zinc blende indium arsenide, As-site Ge (Ge_As), defect charge of -1 by r2SCAN meta-GGA (remark: the host's gap nearly or wholly closes in this functional) => Ge self-force constant (same in all directions) 10.3 eV/Å²
corundum (aluminum oxide), Al-site Ge (Ge_Al), defect charge of -1 by HSE06 hybrid DFT => on-site force constant of Ge along the softest direction 9.9 eV/Å², on-site force constant of Ge along the intermediate principal axis 14.9 eV/Å², maximum principal value of the onsite force-constant tensor Φii of the germanium atom 15.0 eV/Å²